Calculated properties

According to PBEsol, anatase TiO2 with 1 Mg for Ti and 2 F for O in 8 formula units (lowest arrangement found, stress-free, space group Cm, the ideal anatase cell's axes a ≤ b) (remark: not checked against measurements; includes local shifts around the defects) has a mean polar displacement of Ti along a of 0.019 Å, a mean polar displacement of Ti along b of 0.000 Å, a mean polar displacement of Ti along c of 0.054 Å and an ionic polarization from formal charges of 9.0 μC/cm².